Computed values

Compound  Symmetry  Method  Remark  E_f [eV/atom]
HgCdBeS3  Cm  HSE06  -  -0.65
InZnCsCl6  P312  PBEsol+D3  -  -1.54
CuSc3O  Cmcm  LDA  doubtful: it includes the strain energy of another functional's geometry  -1.52
NiPtRu4  P3m1  LDA  doubtful: it includes the strain energy of another functional's geometry  0.10
Ta5Cr4  I4/mmm  SOGGA  doubtful: it includes the strain energy of another functional's geometry  0.04
Pd3PtGe4  Pm  r2SCAN+rVV10  doubtful: it includes the strain energy of another functional's geometry  -0.46
Y2Ta3S6  R32  PET-MAD-S 1.6 (machine-learned potential)  -  -1.54
NiAuS2  P2/c  optPBE-vdW  doubtful: it includes the strain energy of another functional's geometry  -0.28
Ni6CoZr  P4/mmm  r2SCAN  -  -0.14
GeSi7C2  Cm  r2SCAN  -  0.23
Sn2ZnCa2  C2/m  SevenNet-l3i5 (machine-learned potential)  -  -0.56
Nb2WS2Te4  P3m1  vdW-DF-cx  doubtful: it includes the strain energy of another functional's geometry  -0.49